Ca3Au3InAs2 in P-62m, No. 189
functional: r2SCAN meta-GGA
V/N: 21.8 Å³/atom

La2Cd3In in Pmm2, No. 25, non-spin-polarized
functional: r2SCAN meta-GGA
E_f: -0.50 eV/atom

Zr2TiGeO8 in I-4
functional: r2SCAN meta-GGA
static dielectric constant κ: 22.6

SnGeF4 in P2/c, No. 13
functional: HSE06 hybrid DFT
calculated energy gap: 4.67 eV

HfCu2P2 in P-3m1, No. 164
functional: r2SCAN meta-GGA
minimum over directions of the r2SCAN phonon-limited resistivity ρ at 300 K: 19.15 uOhm cm
resistivity ratio of the least conductive to the most conductive direction at the r2SCAN level: 1.55
phonon-limited resistivity at 77 K from the Ziman formula (r2SCAN): 3.53 uOhm cm
r2SCAN phonon-limited TCR at 300 K: 0.38 % per K
τ_Drude (300 K, r2SCAN): 29.3 fs
r2SCAN plasma frequency: 2.58 eV

Hg2TaOF5 in P-1
functional: r2SCAN+D4
V/N: 17.0 Å³/atom

Na4AlGe in P4/nmm
functional: DFT (PBEsol)
square-wire resistivity ρ (w = 8 nm, T = 300 K): 31.3 uOhm cm

Cu2S in Cmcm, No. 63
functional: HSE06 hybrid DFT
ε_inf: 7.23
wavenumber of the lowest optical phonon at the Γ point: 59 cm⁻¹
highest phonon frequency at Γ with the non-analytical term correction: 409 cm⁻¹